First-principles data

Crystal; Symmetry; System; Method; Remark; Result
Fe6Ge2Si; No. 189; -; optB88-vdW; -; magnetic moment 1.3 μB/atom
SrYAgSeTe2; Cmcm; -; GGA-PBEsol; -; "reciprocal of the direction-averaged inverse hole effective mass 0.270 m_e; isotropic shear modulus μ (Hill approximation) 26.39 GPa; aggregate Young's modulus Y (VRH) 66.67 GPa; maximum zone-centre vibrational frequency of the computational cell 173.2 1/cm; Poisson's ratio (Voigt–Reuss–Hill average) 0.263; polycrystalline P-wave velocity 3.638 km/s"
Lu2Ag2Se3S; Cm; at 2 GPa; GAM; -; mean atomic volume 26 Å³/atom
Hf2Ti2AsSb; I4mm; -; PET-OMAD-S (machine-learned potential); -; maximum zone-centre vibrational frequency of the computational cell 318.2 1/cm
SrNiZnGa; R3m; -; HSE; -; K0 54 GPa
ordered Si0.5Sn0.5; No. 24; -; GGA-PBEsol; -; mean atomic volume 27 Å³/atom
AsN4PSr; No. 9; -; r²SCAN; -; low-frequency dielectric constant 11
ordered Hg0.75Zn0.25Se0.25Te0.75; No. 25; -; GAM; -; "isotropic shear modulus μ (Hill approximation) 13.15 GPa; aggregate Young's modulus Y (VRH) 34.34 GPa; Poisson's ratio (Voigt–Reuss–Hill average) 0.306; polycrystalline P-wave velocity 2.678 km/s; polycrystalline transverse sound velocity 1.415 km/s; θD^el 143.0 K"
Ruddlesden-Popper Ba2O4Zr; -; under 6 GPa; SOGGA; -; calculated VBM–CBM gap 2.9 eV
Al2InP2Sb; No. 44; -; r²SCAN; without LO-TO splitting; highest-frequency Γ mode without LO–TO splitting 428 1/cm
PtRh3; No. 25; -; r²SCAN; -; ρ(300 K) 17 μΩ-cm
Sr4Ir4TlCdSi2; I4mm; -; vdW-DF3-opt1; -; E_f -0.5 eV atom⁻¹